DFT results

Within PBE, GaAlNSb [No. 160] (on the lattice of GaAlNAs) is found to have a density of states N(E) averaged over approximately EF ± 0.2 eV of 0.302 states/eV per atom and an average Fermi velocity of 5.411 10⁵ m/s.
Within r2SCAN, GeSi3C3Sn [No. 8] (+2.25% biaxial strain in the (001) plane, other dimensions held) is found to have a density of states N(E) averaged over approximately EF ± 0.2 eV of 0.041 states/eV per atom and a mean in-plane stress (negative in compression) of 7.395 GPa.
Within PW91, TaMoS2Se2 [P3m1] (-3% biaxial strain in the (0001) plane) is found to have a density of states N(E) averaged over approximately EF ± 0.2 eV of 0.439 states/eV per atom.
Within LDA, titanium monosilicide [No. 65] (+0.5% uniaxial strain along [001]) is found to have a density of states N(E) averaged over approximately EF ± 0.2 eV of 0.548 states/eV per atom, an E_strain of 0.141 meV atom⁻¹ and a uniaxial stress (tension positive) of 0.923 GPa.
Within RPBE, TaMoC2 [R-3m] is found to have a density of states N(E) averaged over approximately EF ± 0.2 eV of 0.450 states/eV per atom and an average Fermi velocity of 5.625 10⁵ m/s.
V3Pb [P63/mmc] (+1% biaxial strain in the (0001) plane, other dimensions held) was studied in LDA, where its density of states N(E) averaged over approximately EF ± 0.2 eV equals 1.410 states/eV per atom.
fcc copper was studied in LDA, where its density of states N(E) averaged over approximately EF ± 0.2 eV equals 0.295 states/eV per atom, its average Fermi velocity equals 10.99 10⁵ m/s, its Voigt–Reuss–Hill shear modulus equals 71.02 GPa, its polycrystalline Young's modulus (Hill) equals 190.5 GPa, its stiffness matrix element C11 equals 248.7 GPa and its stiffness matrix element C12 equals 175.5 GPa. Experimentally, it has a shear modulus of 45 GPa (291 K), a Young's modulus of 125 GPa (annealed), a C11 of 168 GPa (fcc, single crystal, 298 K) and a C12 of 123 GPa (fcc, single crystal, 298 K).
Within PBE, Zn6GaBi [No. 166] is found to have a density of states N(E) averaged over approximately EF ± 0.2 eV of 0.332 states/eV per atom.
Within PBE, Pd4GeSi3 [Pm] (-2% biaxial strain in the (010) plane) is found to have a density of states N(E) averaged over approximately EF ± 0.2 eV of 0.242 states/eV per atom, an E_strain of 5.271 meV atom⁻¹ and a mean in-plane stress (negative in compression) of -2.998 GPa.
rock-salt yttrium antimonide [No. 225] (on the lattice of YBi) was studied in PBE, where its density of states N(E) averaged over approximately EF ± 0.2 eV equals 0.139 states/eV per atom, its Voigt–Reuss–Hill shear modulus equals 31.34 GPa, its polycrystalline Young's modulus (Hill) equals 76.82 GPa, its stiffness matrix element C11 equals 109.9 GPa, its stiffness matrix element C12 equals 15.06 GPa and its stiffness matrix element C44 equals 23.60 GPa.
PtPdSi2 [P21/m] was studied in PBE, where its density of states N(E) averaged over approximately EF ± 0.2 eV equals 0.250 states/eV per atom.
GeTeSe4 [No. 65] was studied in rSCAN, where its density of states N(E) averaged over approximately EF ± 0.2 eV equals 0.535 states/eV per atom.
Within vdW-DF-cx, HfCd2 [No. 227] is found to have a density of states N(E) averaged over approximately EF ± 0.2 eV of 1.249 states/eV per atom.
La2NP [R-3m] (-3% biaxial strain in the (0001) plane) was studied in PBEsol (remark: doubtful), where its density of states N(E) averaged over approximately EF ± 0.2 eV equals 0.200 states/eV per atom.
Within r2SCAN, V2Se5 [No. 139] is found to have a density of states N(E) averaged over approximately EF ± 0.2 eV of 0.704 states/eV per atom.
Within PBEsol, C54 titanium digermanide (-2.25% biaxial strain in the (001) plane) is found to have a density of states N(E) averaged over approximately EF ± 0.2 eV of 0.371 states/eV per atom, an E_strain of 14.56 meV atom⁻¹ and a mean in-plane stress (negative in compression) of -6.491 GPa.
Within PBEsol, tetrairon nitride [No. 215] is found to have a density of states N(E) averaged over approximately EF ± 0.2 eV of 1.312 states/eV per atom, a spin polarization near the Fermi level of -40.52 % and a maximum atom-resolved spin moment of 2.079 Bohr magnetons. Measurements on Fe4N (Pm-3m) find an ordered moment of 2 μB (for Fe, face-centre site).
Within PBEsol, WMoN2 [No. 164] (+1.2% biaxial strain in the (0001) plane) is found to have a density of states N(E) averaged over approximately EF ± 0.2 eV of 0.436 states/eV per atom, an average Fermi velocity of 7.327 10⁵ m/s, an E_strain of 5.803 meV atom⁻¹ and a mean in-plane stress (negative in compression) of 8.103 GPa.
Within LDA, Co4GeTi [P-6m2] (at 20 GPa) is found to have a density of states N(E) averaged over approximately EF ± 0.2 eV of 0.958 states/eV per atom.
Within LAK, ZrTiSe2Te2 [No. 10] is found to have a density of states N(E) averaged over approximately EF ± 0.2 eV of 0.228 states/eV per atom.
Within LDA, Eu2GaAl3 [No. 166] (remark: doubtful) is found to have a density of states N(E) averaged over approximately EF ± 0.2 eV of 1.030 states/eV per atom and a spin polarization near the Fermi level of 57.30 %.
IrNiSi4 [R-3m] was studied in PBE, where its density of states N(E) averaged over approximately EF ± 0.2 eV equals 0.228 states/eV per atom.
Pt3Ni3GeSi2 [No. 119] (-0.75% biaxial strain in the (001) plane) was studied in PBE, where its density of states N(E) averaged over approximately EF ± 0.2 eV equals 0.310 states/eV per atom, its E_strain equals 1.393 meV atom⁻¹ and its mean in-plane stress (negative in compression) equals -1.914 GPa.
RuCoSi4 [No. 166] was studied in r2SCAN+rVV10, where its density of states N(E) averaged over approximately EF ± 0.2 eV equals 0.312 states/eV per atom.